## wurtzite AlN (P63mc), Mg on Al's site next to Si on Al's site, charge +1, spin 1/2, about C1 symmetry, nucleus: Al with 4 N at 1.86 to 1.91 Å, 1.9 Å from the atom with the most spin
DD-PBE0 on HSE06 geometries results
remark: the isotropic part lacks core polarization
isotropic hyperfine parameter a for ²⁷Al: -27.6 MHz
²⁷Al dipolar hyperfine coupling b (A_∥ = a_iso + 2b): 1.26 MHz